{"compound": "(3 3 1) cubic LiMn2Ga surface", "space_group": "Fm-3m, cubic", "method": "r2SCAN meta-GGA", "surface energy per unit area [J/m2]": 1.3}
{"compound": "monoclinic As2Se3 (arsenic triselenide)", "space_group": "C2/m, monoclinic", "system": "(0 0 1) facet", "method": "r2SCAN+D4", "surface energy per unit area [J/m2]": 0.2}
{"compound": "(1 0 1) tetragonal In2GePo surface", "space_group": "I-42d, tetragonal", "method": "r2SCAN+rVV10", "surface energy per unit area [J/m2]": 0.6}
{"compound": "(11-23) rhombohedral La3MoO6 surface", "space_group": "R-3, rhombohedral", "method": "r2SCAN+U", "remark": "may be polar", "surface energy per unit area [J/m2]": 1.1}